Formula	Space group	System	Method	Remark	Total magnetic moment per atom [μB per atom]	experiment
FeVNb	#74	ε_biax = +2.4% in the (010) plane, all other strains zero	DFT-r2SCAN	doubtful	0.49	-
NiPt2Ti	#123	at the lattice parameters of ZrPt2Ni	WC	-	0.00	-
RuNa2Br6	#225	-	DFT (LDA)	-	0.22	-
L10 PtNi	#123	-	DFT-HSE06	-	0.74	PtNi (disordered, Fm-3m): saturation moment per atom = 0.25 μB (disordered, vibrating sample magnetometer)
AgMn2InTe4	I-42m	+0.75% biaxial strain in the (001) plane	DFT-r2SCAN	-	0.00	-
NiRh2TiB	#123	-	DFT-HSE06	-	0.19	-
MoV2S5Te	#156	-	rVV10	-	0.18	-
L12-ordered PtFe3	-	-	DFT-PBEsol	-	2.02	saturation moment per atom = 2.2 μB (Cu3Au (L1_2) type, ordered, extrapolated to 0 K, magnetization)
LiPd2Ni9	P-3m1	-	LDA (VWN)	-	0.47	-
CuAgMnSiTe4	I-4	on the lattice of CuAgHgSiTe4	HISS	-	0.62	-
ThCr2Si2-type Ir2SmSi2	-	-	HSEsol	-	1.18	-
CrAsS4	#12	-	rVV10	-	0.36	-
AlGa2Mn3	#65	-	DFT-HSE06	-	2.04	-
PtCo3Mo2	#187	-	HSE12	-	1.34	-
Ni6AlSi	P4/mmm	-	MS-PBEl	-	0.16	-
Cu3Ni	#221	at the lattice parameters of NiPt3	DFT-HSE06	-	0.25	-